clean α-Al2O3(0001) surface, ordered monolayer of the amine C4H11N (R-NH2 → RNH2*, R = butyl), 2.56 × 10¹⁴ molecules/cm², 1 per cell by rev-vdW-DF2 (remark: this kind of calculation missed its lab check) → adlayer thickness from the outermost atom of the uncoated surface to that of the adsorbates, disregarding hydrogen 3.2 Å
IGZO (#10), S on the O site, cation-ordered structure, O site coordinated by 2 Ga + 2 Zn, average distance 2.03 Å, total magnetic moment 1 μB for q = +1 and 0 μB for q = 0, metastable configuration for q = 0 by DD-r2SCAN (remark: one charge is never the lowest (negative U)) → (+/0) CTL above the VBM 1.35 eV, (+/0) CTL below the CBM 2.73 eV
bare (100)-oriented germanium surface with asymmetric dimers in a primitive (2×2) pattern, F atom (bonded to Ge of the surface; one of 3 alike) of reacted ClF3 (split into Cl (on Ge) and 3 × F (on Ge)), coverage 0.78 × 10¹⁴ cm⁻² by PBEsol ΔSCF on r2SCAN+rVV10 geometries (remark: other products may be lower) → F 1s binding energy (referenced to the vacuum level of the adsorbate-free surface, calibrated to one measured line) 688.78 eV
bare TiO2 rutile (110) surface, Hf atom (in Cl3Hf; bonded to 3 Cl, and to 3 O of the surface) of the adsorbed product of the step HfCl4 → HfCl3* + Cl*, coverage 0.87 × 10¹⁴ cm⁻² by HSE06 ΔSCF on r2SCAN+rVV10 geometries (remark: not checked against measurements; the product may have lower forms; less sure for a transition metal in a compound) → Hf 4f7/2 binding energy shift relative to Hf bonded to 4 Cl in gas-phase HfCl4 -1.65 eV